First-principles data

With GGA-PBEsol, we obtain for a P-for-S substitution (next to 4 Cd) in Cd3HgS4 (space group P-4m2, No. 115) (on 1 of 16 sublattice sites) a substitution energy of 2.26 eV.

Calculations on the (110) surface of Ti3Ir2Pt (space group P4/mmm) (8.1 Å film) with SOGGA yield a work function of 4.23 eV.